First-principles data

* In2PAs in I-42d, neutral P-on-As antisite, 32-atom cell, from the pure elements: PET-MAD-S 1.6 (machine-learned potential) formation enthalpy 0.0 eV
* rhombohedral HgIn in R-3m, neutral nitrogen interstitial, 32-atom host supercell, Hg-rich regime: DFT (PBE) (remark: doubtful) formation enthalpy 1.4 eV
* willemite-II Si<sub>3</sub>N<sub>4</sub>, neutral vacancy on the silicon sublattice, 28-atom host supercell, Si-rich regime: r2SCAN meta-GGA (remark: doubtful: it includes the strain energy of another functional's geometry) formation enthalpy 10.5 eV
* monoclinic ordered Si<sub>0.5</sub>Ge<sub>2.5</sub>N<sub>4</sub> in Pm, neutral vacancy on the germanium sublattice (site 1 of 5), pure-element reservoirs, 28-atom supercell: r2SCAN meta-GGA formation enthalpy 9.0 eV
* In2Ga2AlP5 in Cm, neutral P vacancy (next to 2 Ga and 2 In), 30-atom cell, from the pure elements: DFT (PBEsol) formation enthalpy 2.7 eV
* tetragonal Hf<sub>3</sub>C<sub>2</sub>N in I4/mmm, neutral antisite carbon on the nitrogen sublattice, pure-element reservoirs, 30-atom supercell: DFT (PBEsol) formation enthalpy 2.0 eV
* tetragonal CdHg<sub>2</sub>ZnTe<sub>4</sub> in I-4, neutral antisite zinc on the mercury sublattice (site 2 of 2), pure-element reservoirs, 32-atom supercell: r2SCAN meta-GGA formation enthalpy -0.6 eV
* tetragonal NaAuF<sub>4</sub> in I4/mcm, neutral vacancy on the fluorine sublattice, pure-element reservoirs, 24-atom supercell: DFT (PBE) (remark: doubtful) formation enthalpy 2.7 eV
* monoclinic In<sub>2</sub>Al<sub>2</sub>P<sub>3</sub>As in Pm, neutral vacancy on the aluminum sublattice (next to 1 As and 3 P), pure-element reservoirs, 32-atom supercell: SevenNet-l3i5 (machine-learned potential) formation enthalpy 2.4 eV
* B1 InN, neutral hydrogen interstitial, 32-atom host supercell, N-rich regime: DFT (PBE) (remark: doubtful: it includes the strain energy of another functional's geometry) formation enthalpy 1.5 eV
* monoclinic ZrMoSe<sub>2</sub>Te<sub>2</sub> in Pm, neutral antisite selenium on the tellurium sublattice (3-fold site), pure-element reservoirs, 24-atom supercell: rev-vdW-DF2 formation enthalpy -0.5 eV
* cubic Ti<sub>6</sub>Ir<sub>7</sub>Al<sub>16</sub> in Fm-3m, neutral antisite titanium on the aluminum sublattice (13-fold site), pure-element reservoirs, 29-atom supercell: DFT-LDA (remark: doubtful: it includes the strain energy of another functional's geometry) formation enthalpy -0.2 eV
* trigonal Hf<sub>2</sub>TaS<sub>5</sub>Se in P3m1, neutral vacancy on the sulfur sublattice (site 5 of 5), pure-element reservoirs, 36-atom supercell: DFT (PBE) (remark: doubtful: it includes the strain energy of another functional's geometry) formation enthalpy 3.0 eV
* rhombohedral GeSb<sub>2</sub>S<sub>4</sub> in R3m, neutral vacancy on the antimony sublattice (site 2 of 2), pure-element reservoirs, 28-atom supercell: r2SCAN+rVV10 (remark: doubtful: it includes the strain energy of another functional's geometry) formation enthalpy 0.7 eV
* Li3Cl2Br in P3m1, neutral F interstitial, 36-atom cell, from the pure elements: DFT (PBE) formation enthalpy -1.5 eV
* rhombohedral SnBiSbSe<sub>4</sub> in R3m, neutral antisite selenium on the antimony sublattice, pure-element reservoirs, 28-atom supercell: DFT-LDA formation enthalpy 1.3 eV